Simulation summary

DFT-PBE predicts that Pt3Se4Te2 (C2/m, no. 12) (under 0.5 GPa) (remark: doubtful) has a DOS within ~0.2 eV of E_F of 0.302 states/eV per atom.
DFT-r2SCAN predicts that Hf2N2S (P-3m1, no. 164) has a single-crystal elastic constant C13 of 103.0 GPa, a single-crystal elastic constant C33 of 290.5 GPa, a single-crystal elastic constant C44 of 102.3 GPa, a ν_H of 0.288, a longitudinal sound velocity v_l (polycrystalline) of 5.551 km s⁻¹ and a polycrystalline transverse sound velocity of 3.030 km s⁻¹.
SevenNet-0 (machine-learned potential) gives MgZn2O3 (Cmc21, no. 36) an atomic volume of 12.4 Å3/atom.
DFT-PBE gives FeCo2NiB4 (Pm, no. 6) (-1% uniaxial strain parallel to [010]) (remark: doubtful) a DOS within ~0.2 eV of E_F of 0.279 states/eV per atom.
PET-OMat-S (machine-learned potential) gives Al7Te10 (R32, no. 155) (ε_biax = -0.5% in the (10-10) plane) an atomic volume of 33.9 Å3/atom.
rSCAN gives Ba2ScTaO6 (P4/mmm) (+0.5% uniaxial strain along [100]) an energy relative to the unstrained structure of 0.255 meV/atom and a uniaxial stress σ (positive in tension) of 1.417 GPa.
DFT (LDA) gives ScGe2SbS5 (P3m1, no. 156) a computed E_gap of 0.60 eV.
DFT-PBEsol gives La2FeScO6 (P4/mmm, no. 123) an atomic volume of 12.0 Å3/atom.
PET-OMat-S (machine-learned potential) predicts that NiPtAgAl (F-43m, no. 216) (remark: without LO-TO splitting) has a highest Γ-point phonon frequency of 232 1/cm.
HSE06@PBE predicts that a sheet of BP has an ionization potential of 5.36 eV.
GFN1-xTB (tight binding) gives zinc-blende SiGe (F-43m) a relative energy E_rel (reference: Cm structure) of 0.26 meV/atom.
PBE+D3(BJ) predicts that ordered BiSbSe1.5Te1.5 (R3m, no. 160) (+2% uniaxial strain parallel to [11-20]) has a c lattice constant of 57.80 Å, a ρ_calc of 7.103 g/cm3, an average nearest-neighbour interatomic distance of 2.980 Å, a d_min(Sb–first shell) of 2.979 Å, a distance from Sb to its farthest first-shell neighbor of 3.030 Å and a mean transverse strain ε_trans of -0.674 %.